[HSE06] monoclinic HfO2, As dopant on an O site (As_O), O site surrounded by 4 Hf atoms averaging 2.20 Å away, m_tot(q = +5) = 0 μB, m_tot(q = +4) = 1 μB, q = +5 not in its ground-state configuration (remark: it has rearranged away from the named sites; one charge is never the lowest (negative U); an unsure charge correction): mass-weighted displacement ΔQ between the charge states (+5/+4) = 7.46 amu^½ Å, largest displacement of an atom between the charge states (+5/+4) = 0.59 Å
[r2SCAN] InGaZnO4 (#10), Ag dopant on a Ga site (Ag_Ga), ordered cations, spin moment of 1 μB in the +1 charge state and 0 μB in the 0 charge state (remark: one charge would lose its carrier to a band; depends on the cell's size): mass-weighted displacement ΔQ between the charge states (+1/0) = 0.55 amu^½ Å, largest displacement of an atom between the charge states (+1/0) = 0.03 Å
[DD-r²SCAN] 4H-SiC (#186), Mg–vacancy complex (Mg_Si–V_C), at the hexagonal C site and the quasi-cubic Si site, total magnetic moment 1 μB (charge -1) and 0 μB (charge -2), metastable state of charge -1: mass-weighted displacement ΔQ between the charge states (-1/-2) = 1.29 amu^½ Å, largest displacement of an atom between the charge states (-1/-2) = 0.14 Å
[DD-r²SCAN] monoclinic ZrO2 (#14), interstitial F (F_i), overall spin moment 1 μB when the defect charge is 0, 0 μB when it is -1, metastable arrangement when it is -1: mass-weighted displacement ΔQ between the charge states (0/-1) = 3.43 amu^½ Å, largest displacement of an atom between the charge states (0/-1) = 0.33 Å